{"compound": "SiGe4C3", "space_group": "I-42m", "system": "(100) biaxial strain, ε = +4.5%", "method": "HSE06", "calculated smallest direct gap [eV]": 0.839, "strain energy per atom [meV atom⁻¹]": 47.62, "average in-plane stress (tensile positive) [GPa]": 11.43}